{"formula": "IrAl", "sg": "Pm-3m", "case": "zirconium diffusion by exchange with a vacancy, substituting for Al, as a complex with a vacant Al site", "xc": "r2SCAN", "remark": "not checked against measurements; the ideal crystal is unstable in this method", "solute–vacancy binding energy (positive = attractive) [eV]": 0.20}
{"formula": "SiO2", "sg": "P4_2/mnm", "case": "rutile-type, pulled along [100] with all other stress components at zero", "xc": "HSE06 on r2SCAN geometries", "remark": "past the first instability in r2SCAN; on a coarse k-mesh that may miss the band edges", "band gap at the r2SCAN maximum stress [eV]": 6.44}
{"formula": "β-Si3N4(0001) with 6.0 F and 6.0 NH per nm²", "case": "ligand transfer F* + HBr → Br* + HF, which hands Br to a top Si atom (originally bonded to 3 N and 1 F), 1.50 nm² cell", "xc": "transition-state theory on RPBE//r2SCAN+rVV10", "remark": "r2SCAN+rVV10 missed its lab check on barriers", "log10 of the rate per empty site in s⁻¹ for gas-phase reactant at 1 Torr crossing the barrier at 150 °C": -25.3, "log10 of the rate per empty site in s⁻¹ for gas-phase reactant at 1 Torr crossing the barrier at 250 °C": -20.0, "log10 of the rate per empty site in s⁻¹ for gas-phase reactant at 1 Torr crossing the barrier at 350 °C": -16.4}
{"formula": "bilayer of HfSSe (Se-Hf-S from the bottom) on SnS2 in AbC AcB stacking", "case": "registry given bottom first, anions in caps, strained to a shared lattice constant a", "xc": "rev-vdW-DF2 with spin-orbit coupling", "remark": "not checked against measurements", "vacuum-aligned VBM at Γ (upper-side vacuum) [eV]": -5.762, "VBM weight on layer 1 from the bottom [%]": 0.00, "VBM weight on layer 2 from the bottom [%]": 100, "CBM at M vs. vacuum (top surface) [eV]": -5.374, "projected weight of the lowest-energy conduction band state on layer 1 from the bottom [%]": 64, "projected weight of the lowest-energy conduction band state on layer 2 from the bottom [%]": 36}
{"formula": "reaction Ir(C2H4)2(acac)* → Ir(C2H4)(acac)* + C2H4* on Ir(111) precovered with 5.0 C2H5 per nm²", "case": "1.61 nm² cell, acac: acetylacetonate", "xc": "optB88-vdW//rev-vdW-DF2", "remark": "the same calculation in rev-vdW-DF2 missed its lab check on clean surfaces' barriers; any barrier to entering the layer is left out; DFT didn't follow the whole path", "saddle-point energy with respect to the gaseous reactant [eV]": 1.00}
{"formula": "NaCl-type LuS", "xc": "r2SCAN + spin-orbit coupling + Boltzmann transport", "remark": "the same calculation in r2SCAN missed its lab check; the phonons aren't converged", "phonon contribution to the electrical resistivity at 295 K [micro-ohm cm]": 27.8, "phonon contribution to the electrical resistivity at 373 K [micro-ohm cm]": 35.3}
{"formula": "Ga7AlAs8", "sg": "F-43m", "case": "Sc on Ga's site, an ordered alloy, on the 24g site with 4 As neighbours at a mean 2.46 Å, with the pure elements as reservoirs", "xc": "HSE06", "remark": "a hybrid suits this metal reservoir poorly; not checked against measurements", "defect formation enthalpy with the Fermi energy at midgap [eV]": -0.61, "most stable charge state with the Fermi level at midgap [e]": 0.00, "defect formation energy at the valence band maximum (q = 0) [eV]": -0.61}
{"formula": "Ge", "sg": "Fd-3m", "case": "ordered Sb-for-Ge substitution (1 per 16 Ge sites), electrically neutral R3m cell of Ge15Sb, tensile test along [111], fully relaxed apart from the imposed strain", "xc": "PBEsol", "σ_true at 15% tensile strain [GPa]": 10.9, "σ_true at 17.5% tensile strain [GPa]": 11.6, "σ_true at 18.6% tensile strain [GPa]": 11.6, "σ_true at 20% tensile strain [GPa]": 11.5}
{"formula": "elementary step N2H4* → NH2NH* + H* on C6H6-covered Mo(321) with 1.2 preadsorbed C6H6 per nm²", "case": "in-plane cell area 1.67 nm²", "xc": "RPBE//rev-vdW-DF2", "remark": "not checked against measurements", "ΔrE for separately adsorbed species [eV]": -1.14}
{"formula": "the gas-phase dissociation CF3CHFCF3 → CF3CHFCF2 + F", "case": "parent molecule: 1,1,1,2,3,3,3-heptafluoropropane", "xc": "CCSD(T)//ωB97X-D3(BJ)", "remark": "not checked against measurements", "BDE at 0 K [eV]": 5.32}
{"formula": "amorphous In-Ga-Zn-O (In:Ga:Zn = 5:1:6)", "case": "O atom (bonded to 2 In and 2 Zn; 3.50 Å from the defect) at interstitial H (charge -1; as a hydroxyl; nearest metals Zn at 2.5 Å, Zn at 2.6 Å, Ga at 2.6 Å, Zn at 2.7 Å and Zn at 3.0 Å)", "xc": "LAK on r2SCAN geometries", "remark": "such values missed their lab check; a learned potential made the glass; it may ionize in a larger cell; metals trap two of the electrons, and in HSE06 such forms are almost never as stable as charge +1; includes a lasting rearrangement of the glass", "¹⁷O quadrupole coupling constant (C_Q) [MHz]": 4.26}
{"formula": "precursor complex in the gas-phase ligand metathesis of AlHCl2 with BH3 giving AlH2Cl and BH2Cl", "case": "multiplicity: singlet", "xc": "r2SCAN-D4//ωB97X-D3(BJ)", "remark": "not checked against measurements", "ΔH_298 with respect to the isolated reactants [kJ/mol]": -167.3}